Q: What does HSE06 + transition-state theory with a kT/h prefactor give for a regular Si–O bond near the SiO2/4H-SiC interface on the polar faces, model 3 (0.2 Å into the amorphous SiO2 from interface 1, the Si face, (0001), of 4H-SiC against SiO2, total charge 0, reaction: Si-O + H2O → Si-OH + H-O) (remark: one path at one site in one model; a route with other bond changes is lower; an end point may not be fully relaxed; HSE06 and r2SCAN have different tops; r2SCAN's zero-point terms may not suit the hybrids; not checked against measurements)?
A: The log10 kf (kf in s⁻¹, ZPE-corrected) at 125 °C is -4.6, the log10 kf (kf in s⁻¹, ZPE-corrected) at 400 °C is 2.8, the common logarithm of the zero-point-corrected back-reaction rate in s⁻¹ at 125 °C is -7.8 and the common logarithm of the zero-point-corrected back-reaction rate in s⁻¹ at 400 °C is 0.9.

Q: What does HSE06 + transition-state theory with a kT/h prefactor give for a Si dangling bond (backed by three Si) near the interface of HfO2 on Si(001) (0.7 Å into the Si from interface 2, the lower (001) face of Si against HfO2, total charge 0, reaction: among the atoms of Si-H + HCl, a step that breaks Si-H, O-H and Hf-Cl and forms Si-Cl, Hf-Cl, Hf-H and H-H) (remark: one path at one site in one model; a more direct path may be much lower; not checked against measurements)?
A: The log10 kf (kf in s⁻¹, ZPE-corrected) at 125 °C is -5.5, the log10 kf (kf in s⁻¹, ZPE-corrected) at 400 °C is 2.3, the common logarithm of the zero-point-corrected back-reaction rate in s⁻¹ at 125 °C is -7.5 and the common logarithm of the zero-point-corrected back-reaction rate in s⁻¹ at 400 °C is 1.1.

Q: What does r2SCAN + transition-state theory with a kT/h prefactor give for a Si dangling bond (backed by two Si and one O) near the interface of HfSiO4 on Si(001) (0.6 Å into the Si from interface 2, the lower (001) face of Si against HfSiO4, total charge 0, reaction: Si-H → bare Si + H on a nearby anion) (remark: one path at one site in one model; the same calculation in HSE06 missed its lab check)?
A: The log10 kf (kf in s⁻¹, ZPE-corrected) at 125 °C is -18.7, the log10 kf (kf in s⁻¹, ZPE-corrected) at 400 °C is -5.5, the common logarithm of the zero-point-corrected back-reaction rate in s⁻¹ at 125 °C is 6.5 and the common logarithm of the zero-point-corrected back-reaction rate in s⁻¹ at 400 °C is 9.4.

Task: estimate the r2SCAN + transition-state theory with a kT/h prefactor result for a Si dangling bond (backed by two O and one Si) near the interface of SiO2 on Si(111) (1.4 Å into the amorphous SiO2 from interface 1, total charge 0, reaction: Si-H → H in one of that atom's back bonds) (remark: one path at one site in one model; the same calculation in HSE06 missed its lab check).
Answer: log10 kf (kf in s⁻¹, ZPE-corrected) at 125 °C -19.6, log10 kf (kf in s⁻¹, ZPE-corrected) at 400 °C -6.1, common logarithm of the zero-point-corrected back-reaction rate in s⁻¹ at 125 °C 5.0 and common logarithm of the zero-point-corrected back-reaction rate in s⁻¹ at 400 °C 8.5